DFT results

Tl₃NbO₄ (Pmn2₁), N_{O}; the study of a defect (r2SCAN+rVV10, against HSE06's band edges, with one trapped carrier's self-interaction removed); defect's formation energy in mid-gap, under the growth that favours it: 2.76 eV
MgNb₄O₁₀ (P1), Hᵢ; the study of a defect (r2SCAN, against HSE06's band edges); defect's formation energy in mid-gap, under the growth that favours it: 0.54 eV